Calculated properties

B3LYP-D4/C-PCM with no outer waters predicts that aqueous [ReO2F2(OH)(H2O)] (distorted octahedral, singlet) has a highest harmonic vibrational frequency of 3804 cm-1.

B3LYP-D4/C-PCM with no outer waters gives [SnF2(H2O)4]²⁺ dissolved in water (S = 0 state in an octahedral environment) a highest harmonic vibrational frequency of 3740 cm-1.